Computed values

1. In₂Se₃ (space group Cmc2₁, orthorhombic): DFT-r2SCAN net magnetic moment μ 0.00 μ_B/atom
2. MnFe₃Si₂ (space group P3̄m1, trigonal): DFT-r2SCAN largest atom-resolved magnetic moment 2.75 Bohr magnetons, μ_0M 0.56 T, magnitude of the spin polarisation of the Fermi-level density of states 74 %, FM stabilisation energy against the most favourable competing order 4.2 meV per magnetic atom
3. Tl₂Zr₆N₅ (space group R3̄m, rhombohedral): DFT-r2SCAN crystal density 8.88 g/cm³, E_coh 6.23 eV/atom, density of states at the Fermi energy 0.47 per eV per atom
4. K₈Sr₈BiV₇O₃₂ (space group P1, triclinic): DFT-r2SCAN E_f(V_O) at the surface -0.02 eV